GGA-PBEsol run on Ta4ZrC4 (I4/m) finished: volume per atom = 12 Å^3/atom
GGA-PBEsol run on La4IrO7 (C2/m) finished: volume per atom = 15 Å^3/atom
r²SCAN run on Cr3N2 (R-3c) finished: volume per atom = 9 Å^3/atom
PET-OMat-S (machine-learned potential) run on Na2SiMoN4 (I-4) finished: volume per atom = 14 Å^3/atom
GGA-PBEsol run on CrAl (Fd-3m), +1.5% isotropic strain within the (110) plane finished: volume per atom = 13 Å^3/atom
r²SCAN run on PtHgF6 (R-3), [0001] axis strained uniaxially by +1.6% finished: volume per atom = 14 Å^3/atom
HSE run on LaCoGaSi (Cmcm) finished: volume per atom = 19 Å^3/atom
PET-OMat-S (machine-learned potential) run on SnGeSi7C3 (Cm), -1.5% isotropic strain within the (001) plane finished: volume per atom = 16 Å^3/atom
MEAM (force field) run on Mn4Ni5 (I4/mmm), +3% isotropic strain within the (001) plane (remark: not the ground state) finished: volume per atom = 12 Å^3/atom
HSE06+D3 run on AlSeCl (Pmmn), pressure: 0.5 GPa finished: volume per atom = 21 Å^3/atom
optB88-vdW run on Hf3Pt2PdAl3 (P-62m) finished: volume per atom = 18 Å^3/atom
MACE-MPA-0+D3(BJ) (machine-learned potential) run on CrO2Cl2 (P21), pressure: 1.5 GPa finished: volume per atom = 19 Å^3/atom